First-principles data

compound; space group; case; method; remark; substitutional energy [eV]
HfZr4Zn5; P4/mmm; Ti_{Hf}, on 1 of 4 sublattice sites; r2SCAN; -; 0.08
Mg2Pb3S3Se2; C2/m; Br_{S} (next to 3 Mg and 3 Pb), on 1 of 9 sublattice sites; GAM; doubtful: it relaxed to a cell whose proportions differ from the given one's by over 8%; -0.01
TaNb2Ru5; Pbam; W substituting for Ta, 1 in 4; r2SCAN; -; 0.99
Pb3Sn2S3Se2; Cm; I_{Se} (next to 6 Pb), on 1 of 6 sublattice sites; MACE-MPA-0 (machine-learned potential); -; 0.21
TiRh7; Fm-3m; Zr_{Ti}, on 1 of 4 sublattice sites; PET-OMat-S (machine-learned potential); -; -0.08
Pd4Ag3Cu; C2/m; Hg substituting for Ag (next to 4 Ag and 8 Pd), 1 in 12; HSE06; -; -0.58
BeZn3Te4; P-43m; Sb substituting for Te, 1 in 16; r2SCAN+SOC; doubtful: it includes the strain energy of another functional's geometry; 1.55
WFePt2; P4/mmm; Mo substituting for W, 1 in 8; MACE-MPA-0 (machine-learned potential); -; -0.25